Crystal & Case & Method & Result \\
\hline
polar Pca2₁ phase of ZrO2 with 6.25 cat.% La and compensating vacancies on 1.56% of O sites & (001) thin film under +1% biaxial strain, one quasirandom Zr30La2O63 supercell & r2SCAN+rVV10 & mean Bader charge on La atoms 2.14 e; mean Bader charge on Zr atoms 2.68 e; mean Bader charge on O atoms -1.35 e \\
La-substituted m-phase Hf0.5Zr0.5O2 (P21/c) with a La cation fraction of 6.25% and a compensating O-vacancy fraction of 1.56% & ε_xx = ε_yy = 0% referred to the polar phase's (001) plane, this phase's own lowest-energy orientation, one SQS realization, Hf15Zr15La2O63 & r2SCAN+rVV10 & mean Bader charge on La atoms 2.13 e; mean Bader charge on Hf atoms 2.72 e; mean Bader charge on Zr atoms 2.68 e; mean Bader charge on O atoms -1.35 e \\